Computed values

- Ag2Au2Ge [C2/m]: r2SCAN σ_abs/V for a small spherical nanoparticle in water at λ = 400–700 nm 16 μm²/μm³, σ_abs/V for a small spherical nanoparticle in water at λ = 700–1350 nm 3.6 μm²/μm³
- Y4MgAg2Au [R-3m]: r2SCAN σ_abs/V for a small spherical nanoparticle in water at λ = 400–700 nm 26 μm²/μm³, σ_abs/V for a small spherical nanoparticle in water at λ = 700–1350 nm 8.2 μm²/μm³
- Sn4SbAsSe2 [P2/m]: r²SCAN+rVV10 σ_abs/V for a small spherical nanoparticle in water at λ = 400–700 nm 8.8 μm²/μm³, σ_abs/V for a small spherical nanoparticle in water at λ = 700–1350 nm 4.1 μm²/μm³
- Sc5Sn3S [P63/mcm]: r2SCAN σ_abs/V for a small spherical nanoparticle in water at λ = 400–700 nm 16 μm²/μm³, σ_abs/V for a small spherical nanoparticle in water at λ = 700–1350 nm 5.3 μm²/μm³
- Pd6ZnAl5 [Immm]: r2SCAN σ_abs/V for a small spherical nanoparticle in water at λ = 400–700 nm 38 μm²/μm³, σ_abs/V for a small spherical nanoparticle in water at λ = 700–1350 nm 0.90 μm²/μm³
- La2CuGa [Pmmn]: r2SCAN σ_abs/V for a small spherical nanoparticle in water at λ = 400–700 nm 16 μm²/μm³, σ_abs/V for a small spherical nanoparticle in water at λ = 700–1350 nm 3.7 μm²/μm³
- SrNiSb [C2/m]: r²SCAN+rVV10 σ_abs/V for a small spherical nanoparticle in water at λ = 400–700 nm 22 μm²/μm³, σ_abs/V for a small spherical nanoparticle in water at λ = 700–1350 nm 8.5 μm²/μm³
- Sc2TaAg [P4/mmm]: r2SCAN σ_abs/V for a small spherical nanoparticle in water at λ = 400–700 nm 19 μm²/μm³, σ_abs/V for a small spherical nanoparticle in water at λ = 700–1350 nm 4.7 μm²/μm³
- SrAgAuIn [R3m]: r2SCAN σ_abs/V for a small spherical nanoparticle in water at λ = 400–700 nm 36 μm²/μm³, σ_abs/V for a small spherical nanoparticle in water at λ = 700–1350 nm 5.4 μm²/μm³
- In3BiTe [P21/m]: r²SCAN+rVV10 σ_abs/V for a small spherical nanoparticle in water at λ = 400–700 nm 11 μm²/μm³, σ_abs/V for a small spherical nanoparticle in water at λ = 700–1350 nm 2.4 μm²/μm³
- CaMn2Ge2 [I4/mmm]: r2SCAN σ_abs/V for a small spherical nanoparticle in water at λ = 400–700 nm 12 μm²/μm³, σ_abs/V for a small spherical nanoparticle in water at λ = 700–1350 nm 3.2 μm²/μm³
- Ca4ScSe5 [I4/mmm]: r²SCAN+rVV10 σ_abs/V for a small spherical nanoparticle in water at λ = 400–700 nm 0.93 μm²/μm³, σ_abs/V for a small spherical nanoparticle in water at λ = 700–1350 nm 9.3 μm²/μm³
- TiCoIn [P-62m]: r2SCAN σ_abs/V for a small spherical nanoparticle in water at λ = 400–700 nm 12 μm²/μm³, σ_abs/V for a small spherical nanoparticle in water at λ = 700–1350 nm 3.0 μm²/μm³
- ScMgPd2Al4 [Amm2]: r2SCAN σ_abs/V for a small spherical nanoparticle in water at λ = 400–700 nm 16 μm²/μm³, σ_abs/V for a small spherical nanoparticle in water at λ = 700–1350 nm 5.8 μm²/μm³
- Hf4SnC2S [P-6m2]: r2SCAN σ_abs/V for a small spherical nanoparticle in water at λ = 400–700 nm 16 μm²/μm³, σ_abs/V for a small spherical nanoparticle in water at λ = 700–1350 nm 5.6 μm²/μm³
- ThSiS [I4/mmm]: r2SCAN σ_abs/V for a small spherical nanoparticle in water at λ = 400–700 nm 13 μm²/μm³, σ_abs/V for a small spherical nanoparticle in water at λ = 700–1350 nm 9.4 μm²/μm³
- ScRuAs [P-62m]: r2SCAN σ_abs/V for a small spherical nanoparticle in water at λ = 400–700 nm 11 μm²/μm³, σ_abs/V for a small spherical nanoparticle in water at λ = 700–1350 nm 5.6 μm²/μm³
- MgNiZn3 [P1]: r2SCAN σ_abs/V for a small spherical nanoparticle in water at λ = 400–700 nm 12 μm²/μm³, σ_abs/V for a small spherical nanoparticle in water at λ = 700–1350 nm 4.4 μm²/μm³
- Ca4PdPt3 [P4/mmm]: r2SCAN σ_abs/V for a small spherical nanoparticle in water at λ = 400–700 nm 31 μm²/μm³, σ_abs/V for a small spherical nanoparticle in water at λ = 700–1350 nm 3.2 μm²/μm³
- Ba8IrPdPt2 [Cmmm]: r2SCAN σ_abs/V for a small spherical nanoparticle in water at λ = 400–700 nm 26 μm²/μm³, σ_abs/V for a small spherical nanoparticle in water at λ = 700–1350 nm 7.6 μm²/μm³
- BaAgAu2Sn [I-4m2]: r2SCAN σ_abs/V for a small spherical nanoparticle in water at λ = 400–700 nm 27 μm²/μm³, σ_abs/V for a small spherical nanoparticle in water at λ = 700–1350 nm 6.1 μm²/μm³
- Sc3Pd2Ge4 [C2/m]: r2SCAN σ_abs/V for a small spherical nanoparticle in water at λ = 400–700 nm 14 μm²/μm³, σ_abs/V for a small spherical nanoparticle in water at λ = 700–1350 nm 5.3 μm²/μm³
- V3Mn2Fe [P4/mmm]: r2SCAN σ_abs/V for a small spherical nanoparticle in water at λ = 400–700 nm 10 μm²/μm³, σ_abs/V for a small spherical nanoparticle in water at λ = 700–1350 nm 6.2 μm²/μm³
- LaCoRu [Imma]: r2SCAN σ_abs/V for a small spherical nanoparticle in water at λ = 400–700 nm 11 μm²/μm³, σ_abs/V for a small spherical nanoparticle in water at λ = 700–1350 nm 3.4 μm²/μm³
- In14SnBi [P4/mmm]: r2SCAN σ_abs/V for a small spherical nanoparticle in water at λ = 400–700 nm 4.5 μm²/μm³, σ_abs/V for a small spherical nanoparticle in water at λ = 700–1350 nm 1.2 μm²/μm³
- Sr2AgSn3 [Pmm2]: r2SCAN σ_abs/V for a small spherical nanoparticle in water at λ = 400–700 nm 12 μm²/μm³, σ_abs/V for a small spherical nanoparticle in water at λ = 700–1350 nm 7.3 μm²/μm³
- Ca2Rh4AuSb3 [P-4m2]: r2SCAN σ_abs/V for a small spherical nanoparticle in water at λ = 400–700 nm 22 μm²/μm³, σ_abs/V for a small spherical nanoparticle in water at λ = 700–1350 nm 6.4 μm²/μm³
- Mo3PdPtN [P213]: r2SCAN σ_abs/V for a small spherical nanoparticle in water at λ = 400–700 nm 8.2 μm²/μm³, σ_abs/V for a small spherical nanoparticle in water at λ = 700–1350 nm 2.6 μm²/μm³
- VW2Al [P42/mmc]: r2SCAN σ_abs/V for a small spherical nanoparticle in water at λ = 400–700 nm 9.5 μm²/μm³, σ_abs/V for a small spherical nanoparticle in water at λ = 700–1350 nm 3.3 μm²/μm³
- HfCuZn [Immm]: r2SCAN σ_abs/V for a small spherical nanoparticle in water at λ = 400–700 nm 17 μm²/μm³, σ_abs/V for a small spherical nanoparticle in water at λ = 700–1350 nm 5.9 μm²/μm³
- ScZnSi [Pnma]: r2SCAN σ_abs/V for a small spherical nanoparticle in water at λ = 400–700 nm 13 μm²/μm³, σ_abs/V for a small spherical nanoparticle in water at λ = 700–1350 nm 5.3 μm²/μm³
- Zr3NiPt2ZnIn2 [Amm2]: r2SCAN σ_abs/V for a small spherical nanoparticle in water at λ = 400–700 nm 13 μm²/μm³, σ_abs/V for a small spherical nanoparticle in water at λ = 700–1350 nm 3.9 μm²/μm³